First-principles data

We ran DFT-r2SCAN on a (210)-oriented orthorhombic SrPtIn surface (Pnma) and found that its E_vac − E_F is 3.21 eV.
We ran the study of adsorption in BEEF-vdW (on RPBE's structures) on the (102) surface of HfTiGe4 (Amm2) and found that its BEEF-vdW ensemble uncertainty in the H adsorption energy is 0.12 eV.
When a (010)-oriented orthorhombic Y2Pd5Ga5 surface (Pmmm) is calculated with DFT-r2SCAN, the surface energy σ is 1.26 J m-2.
We ran r2SCAN+rVV10 on the (10-12) surface of YRh2Si (P63/mmc) and found that its E_vac − E_F is 3.76 eV.